Crystal & Symmetry & System & Functional & Surface energy [J/m2] \\
\hline
(111)-oriented tetragonal Fe2PdPt surface & P4/mmm & - & r²SCAN & 1.8 \\
Zr2W3Re & Pmma & (012) surface & r²SCAN & 3.2 \\
(101)-oriented tetragonal CaCu2SnSe4 surface & I-4 & - & r²SCAN & 0.3 \\
(11-28)-oriented hexagonal MgTiS2 surface & P6_3/mmc & - & r²SCAN & 1.0 \\